{"formula": "(1 0 0)-oriented Ga2O3 surface", "sg": "C2/m, No. 12", "case": "β-gallia-type structure, axes b < c < a, β = 104°, 17.9 Å slab, relaxed in the 1×1 cell, cut between atomic planes 1.83 Å apart, with O outermost on both sides", "xc": "r²SCAN", "remark": "may be a surface state", "energy to raise an electron from the highest filled state to the vacuum level [eV]": 7.31}
{"formula": "(1 0 0)-oriented LiF surface", "sg": "Fm-3m, No. 225", "case": "optimized 1×1 slab, 16.0 Å thick, cut between layers with spacing d = 1.99 Å, Li + F termination at both top and bottom", "xc": "r²SCAN", "remark": "may be a surface state", "energy to raise an electron from the highest filled state to the vacuum level [eV]": 8.10}